Computed values

When hexagonal TaMoCo₆(0001) surface (P-6m2) is calculated with r2SCAN, the surface energy per unit area is 2.62 J m-2.

We ran HSE06 on monoclinic Sn₅Se₆ (C2/m) and found that its calculated band gap is 0.00 eV.

We ran r2SCAN on orthorhombic Ti₄CN₂ (Cmcm) and found that its density is 5.19 g/cm³, its formation energy with respect to competing phases is 94 meV per atom, its E_coh is 6.56 eV atom⁻¹ and its N(EF) is 0.27 per eV per atom.

We ran r2SCAN on Hf2Si (I4/mcm) and found that its fully quasi-harmonic mean linear thermal expansivity at T = 300 K computed with r2SCAN is 7.1 ×10⁻⁶ K⁻¹, its degree of cancellation of the positive thermal expansivity contribution by negative-γ phonon modes at T = 300 K (r2SCAN meta-GGA) is 0.00 %, its min. directional CLTE (r2SCAN, 300 K) is 5.2 ×10⁻⁶ K⁻¹ and its maximum coefficient of linear thermal expansion in any direction at 300 K (r2SCAN) is 10.3 ×10⁻⁶ K⁻¹.

We ran r2SCAN+rVV10 on tetragonal Hf₁₅SiO₃₂ (P-4m2) and found that its V/N is 10.9 Å^3/atom.

When tetragonal MgAu₂SnS₄ (P-4) is calculated with r2SCAN, the ΔEf is -0.56 eV atom⁻¹.

We ran r2SCAN on rhombohedral HfTiN₂ (R-3m) and found that its V/N is 10.6 Å^3/atom.

We ran r2SCAN on CaMg2Bi2 (P-3m1) and found that its magnetic moment per atom is 0.00 μB/atom.

When tetragonal Zn₂GeSiP₄ (I-4) is calculated with r2SCAN, the V/N is 19.4 Å^3/atom.

We ran diffusion Monte Carlo on cohesion (with LDA's fixed nodes, against r2SCAN+rVV10) on HCl phase III and found that its cohesive energy correction ΔE_coh from diffusion quantum Monte Carlo is -0.03 eV atom⁻¹.

We ran r2SCAN on hexagonal AuTaS₂ (P-6m2) and found that its ΔEf is -0.89 eV atom⁻¹.

When Ti2SnO6 (P-31m) is calculated with r2SCAN+U, the magnetic moment per atom is 0.00 μB/atom.